Simulation summary

crystal & symmetry & system & measured & theory & result \\
\hline
ZrNi₅As & #123 & - & - & r2SCAN meta-GGA & density of states within about 0.2 eV of the Fermi level 0.476 states/eV per atom \\
MgTaCoAu & P4mm & - & - & r2SCAN meta-GGA & density 12.22 g/cm³; mean distance to the nearest neighbour 2.650 Å; lattice constant a 2.981 Å; lattice constant c 7.050 Å; mean distance from the Co site to its 12 nearest neighbours 2.745 Å \\
Ti₅WIr₄ & #123 & - & - & r2SCAN meta-GGA & density of states within about 0.2 eV of the Fermi level 0.902 states/eV per atom \\
CdSiP₂ chalcopyrite & - & -0.75% biaxial strain parallel to (001) & unstrained CdSiP2 (chalcopyrite, I-42d): hole mass = 0.7 m_e & r2SCAN meta-GGA & hole mass (harmonic mean over directions) 0.301 m_e; energy relative to the unstrained cell 0.799 meV/atom; mean in-plane stress, positive in tension -0.811 GPa \\